Computed values

PBE run on InGa3N4 (Amm2), -1.5% biaxial strain in the (010) plane finished: volume per atom = 12.6 Å³/atom
PBE run on Al2ZnNi2Fe (#6), uniaxial strain ε = -1% along [001] finished: volume per atom = 12.0 Å³/atom
PBE run on TiZrO4 (#65) finished: volume per atom = 11.9 Å³/atom
PBE run on HfZr3Se8 (P-42m) finished: volume per atom = 24.1 Å³/atom